DFT results

Q: What does r2SCAN give for Sc6SnSi2Te3 in C2/m?
A: The mean distance from Si to its 6 nearest neighbours is 2.737 Å and the mean distance from Sn to its 6 nearest neighbours is 2.869 Å.

Task: estimate the r2SCAN result for Co4Al4SiGe in C2/m.
Answer: mean distance from Si to its 6 nearest neighbours 2.339 Å and mean distance from Ge to its 6 nearest neighbours 2.372 Å